Calculated properties

* a regular Hf-O bond near the interface of amorphous HfO2 on amorphous SiO2 (model 2), 0.9 Å into the amorphous HfO2 from interface 1, total charge 0, reaction: among the atoms of Hf-O + H2, a step that breaks Hf-O and H-H and forms Hf-O, Hf-H, Hf-O and O-H: HISS (remark: one path at one site in one model; a more direct path may be much lower; may include a change elsewhere in the stack; not checked against measurements) apparent reaction barrier measured from the isolated neutral site and gaseous H2 1.79 eV
* O vacancy near the interface of SiO2 on strain-relaxed Si0.5Ge0.5(001), 0.1 Å into the Si0.5Ge0.5 from interface 1, total charge 0, reaction: Si-Si + H2 → Si-H + H-Si: DFT-r2SCAN (remark: one path at one site in one model; not checked against measurements) apparent reaction barrier measured from the isolated neutral site and gaseous H2 2.20 eV, ΔEFS vs. neutral site + H2(g) 0.47 eV